{"formula": "rhombohedral Sn2CGe", "sg": "No. 160", "case": "(11-20) surface plane, 5.8 Å thick film", "xc": "MACE-MPA-0 (machine-learned potential)", "surface energy [J/m²]": 0.3}
{"formula": "B2 CsBr", "case": "(110) surface plane, 12.0 Å thick film", "xc": "SCAN", "remark": "doubtful: it includes the strain energy of another functional's geometry", "surface energy [J/m²]": 0.2}
{"formula": "Ta", "sg": "Im-3m", "case": "(001) surface, 6.6 Å film", "xc": "SevenNet-0 (machine-learned potential)", "surface energy [J/m²]": 2.7, "expt.": "Ta (bcc, Im-3m): mean surface energy = 2.8 J/m²"}
{"formula": "monoclinic Ni2GeSi", "sg": "No. 11", "case": "(001) surface plane, 17.0 Å thick film", "xc": "DFT (PBE)", "remark": "doubtful: it includes the strain energy of another functional's geometry", "surface energy [J/m²]": 1.4}